DFT results

At the LAK on r2SCAN geometries level, the 60 Ga atoms in amorphous ternary oxide containing indium and gallium in a mole ratio of 1 to 5 (non-defective cell, melt-quench realization 3) (remark: such values missed their lab check; a learned potential made the glass) shows an all-site mean magnitude of C_Q (eQV_zz/h) for ⁷¹Ga of 17.1 MHz, a mean absolute ⁷¹Ga quadrupolar coupling constant C_Q over the 39 sites coordinated by 4 O atoms of 17.0 MHz and a mean absolute ⁷¹Ga quadrupolar coupling constant C_Q over the 20 sites coordinated by 5 O atoms of 17.3 MHz.